Calculated properties

zirconium nitride Zr5N6 in C2/m | DFT-r2SCAN | Drude plasma energy ħΩ_p 4.40 eV | root-mean-square Fermi velocity 6.16 ×10⁵ m/s | ρ·λ 16.2 ×10⁻¹⁶ Ω m² | lowest Drude plasma frequency 4.08 eV | ħω_p (max) 4.73 eV | ρ × λ (best axis) 14.2 ×10⁻¹⁶ Ω m²
Au-Zn-Al compound Au3Zn2Al2 in C2/m | DFT-r2SCAN | Drude plasma energy ħΩ_p 7.15 eV | root-mean-square Fermi velocity 10.7 ×10⁵ m/s | ρ·λ 10.8 ×10⁻¹⁶ Ω m² | lowest Drude plasma frequency 6.48 eV | ħω_p (max) 8.00 eV | ρ × λ (best axis) 8.94 ×10⁻¹⁶ Ω m²
PtZn2Al6 in Immm | DFT-r2SCAN | Drude plasma energy ħΩ_p 5.98 eV | root-mean-square Fermi velocity 9.76 ×10⁵ m/s | ρ·λ 14.6 ×10⁻¹⁶ Ω m² | lowest Drude plasma frequency 5.27 eV | ħω_p (max) 6.38 eV | ρ × λ (best axis) 12.7 ×10⁻¹⁶ Ω m²
Zr-Ni compound ZrNi in Pnma | DFT-r2SCAN | Drude plasma energy ħΩ_p 3.24 eV | root-mean-square Fermi velocity 3.47 ×10⁵ m/s | ρ·λ 17.7 ×10⁻¹⁶ Ω m² | lowest Drude plasma frequency 2.71 eV | ħω_p (max) 3.70 eV | ρ × λ (best axis) 14.1 ×10⁻¹⁶ Ω m²